Compound, Symmetry, Method, Result
monoclinic CuAlSeS, "Cc, No. 9", r2SCAN meta-GGA, quadrupole coupling size (Al) 1.24 MHz; highest NQR line (Al) 0.362 MHz; field gradient Vzz (Se) -10.4 ×10²¹ V/m²; field gradient's asymmetry (Se) 0.69; field gradient Vzz (S) 3.84 ×10²¹ V/m²; field gradient's asymmetry (S) 0.93
rhombohedral Mg2Ni3Ge, "R-3m, No. 166", r2SCAN meta-GGA, quadrupole coupling size (Ni) 13.4 MHz; highest NQR line (Ni) 7.67 MHz; field gradient Vzz (Ge) -9.52 ×10²¹ V/m²; field gradient's asymmetry (Ge) 0.00; quadrupole coupling size (Ge) 45.1 MHz; highest NQR line (Ge) 7.52 MHz
monoclinic Sc2Pt3Zn2, "C2/m, No. 12", r2SCAN meta-GGA, quadrupole coupling size (Zn) 19.7 MHz; highest NQR line (Zn) 5.74 MHz
orthorhombic ordered Pt2Ga0.5Al0.5, "Cmcm, No. 63", r2SCAN meta-GGA, quadrupole coupling size (Al) 12.0 MHz; highest NQR line (Al) 3.40 MHz
monoclinic MgAl2Br8, "C2/c, No. 15", r2SCAN+rVV10, quadrupole coupling size (Al) 5.13 MHz; highest NQR line (Al) 1.50 MHz
orthorhombic SrLaMg10, "Pmmm, No. 47", r2SCAN meta-GGA, quadrupole coupling size (La) 6.17 MHz; highest NQR line (La) 1.32 MHz
BeMnSi2O6, C2/c, r2SCAN+U, quadrupole coupling size (Mn) 53.9 MHz; highest NQR line (Mn) 15.6 MHz; field gradient Vzz (Si) -2.24 ×10²¹ V/m²; field gradient's asymmetry (Si) 0.60
BaSr2Zn, P4mm, r2SCAN meta-GGA, quadrupole coupling size (Zn) 2.09 MHz; highest NQR line (Zn) 0.628 MHz
Mn2CuZn6, P6/mmm, r2SCAN meta-GGA, quadrupole coupling size (Cu) 7.92 MHz; highest NQR line (Cu) 3.96 MHz; field gradient Vzz (Zn) 4.27 ×10²¹ V/m²; field gradient's asymmetry (Zn) 0.75; quadrupole coupling size (Zn) 12.6 MHz; highest NQR line (Zn) 3.47 MHz
tetragonal Zr2Pd2GaBi, "I-42d, No. 122", r2SCAN meta-GGA, quadrupole coupling size (Ga) 4.87 MHz; highest NQR line (Ga) 2.44 MHz; field gradient Vzz (Bi) 4.73 ×10²¹ V/m²; field gradient's asymmetry (Bi) 0.00; quadrupole coupling size (Bi) 48.3 MHz; highest NQR line (Bi) 8.05 MHz
tetragonal LaPt3Ge, "I4mm, No. 107", r2SCAN meta-GGA, quadrupole coupling size (Ge) 30.4 MHz; highest NQR line (Ge) 5.07 MHz
triclinic SrCaAs2O7, "P-1, No. 2", r2SCAN meta-GGA, quadrupole coupling size (Ca) 2.80 MHz; highest NQR line (Ca) 0.539 MHz